First-principles data

crystal & space group & functional & thermal expansion along c at 300 K by a learned potential [10⁻⁶/K] \\
\hline
DyInPd2 & Fm-3m & a learned potential, quasi-harmonic to first order, on a structure that the potential relaxed and DFT didn't & 15.3 \\
AlO8Pt2Sb & Imm2 & a learned potential, quasi-harmonic to first order, on a structure that the potential relaxed and DFT didn't & 2.5 \\
V3BN & Cmcm & a learned potential, quasi-harmonic to first order, on a structure that the potential relaxed and DFT didn't & 6.1 \\
As4Ho2MgZr & P4/mmm & a learned potential, quasi-harmonic to first order, on a structure that the potential relaxed and DFT didn't & 10.3 \\
AsIrRh & F-43m & a learned potential, quasi-harmonic to first order, on a structure that the potential relaxed and DFT didn't & 7.4 \\
B2BeC2 & Pmc21 & a learned potential, quasi-harmonic to first order, on a structure that the potential relaxed and DFT didn't & 9.3 \\
MgSb2Sn2 & R-3m & a learned potential, quasi-harmonic to first order, on a structure that the potential relaxed and DFT didn't & 16.3 \\
HfN4NaZr2 & Cmmm & a learned potential, quasi-harmonic to first order, on a structure that the potential relaxed and DFT didn't & 7.0 \\
Al5C6N4Si5 & P3m1 & a learned potential, quasi-harmonic to first order, on a structure that the potential relaxed and DFT didn't & 2.8 \\
B2Mg2Pd5Zn & P4/mbm & a learned potential, quasi-harmonic to first order, on a structure that the potential relaxed and DFT didn't & 5.0 \\
NiMnO2 & R-3m & a learned potential, quasi-harmonic to first order, on a structure that the potential relaxed and DFT didn't & 10.8 \\
DyRhBi & Pnma & a learned potential, quasi-harmonic to first order, on a structure that the potential relaxed and DFT didn't & 14.7 \\
P4YZr3 & Pm-3m & a learned potential, quasi-harmonic to first order, on a structure that the potential relaxed and DFT didn't & 8.3 \\
Ga3Ni3Si4 & Im-3m & a learned potential, quasi-harmonic to first order, on a structure that the potential relaxed and DFT didn't & 12.1 \\